DFT results

[r²SCAN+rVV10] Sn2PtSe6 [P-31m, trigonal], two-dimensional (2D) nanosheet, thickness of 4 layers: E_vac − E_CBM = 4.8 eV
[PBEsol] PbBrI [Pnma], (001) surface, 10.6 Å film: E_vac − E_CBM = 4.3 eV
[PBEsol] InAlO3 (100) [Pnma, orthorhombic], d_slab = 5.2 Å: E_vac − E_CBM = 4.9 eV
[r2SCAN] K2AgAuTe2 (11-20) [P-6m2, hexagonal], d_slab = 9.4 Å: E_vac − E_CBM = 2.5 eV
[r²SCAN+rVV10] CuMoO4 [Cmcm], (110) surface, 14.4 Å film: E_vac − E_CBM = 5.2 eV
[HSE06] ScOCl, two-dimensional (2D) nanosheet: E_vac − E_CBM = 3.3 eV
[r²SCAN+rVV10] MgPSe3 [R-3], sheet, 1 layer: E_vac − E_CBM = 3.7 eV
[r²SCAN+rVV10] Mo2S3Te, molybdenum-site vanadium (next to 4 S and 2 Te) in a sheet, on 1 of 12 sublattice sites (remark: doubtful): E_vac − E_CBM = 5.9 eV
[LAK] In2F3 [C2/m], (110) surface, 8.2 Å film: E_vac − E_CBM = 3.4 eV
[HSE06] Ni2SeS3, two-dimensional (2D) nanosheet: E_vac − E_CBM = 5.0 eV
[r²SCAN+D3(BJ)] BeZnS2 [Pmc21], (010) surface, 6.3 Å film: E_vac − E_CBM = 2.6 eV
[PBEsol] In2TiO3 [Pnma], (100) surface, 6.0 Å film: E_vac − E_CBM = 3.1 eV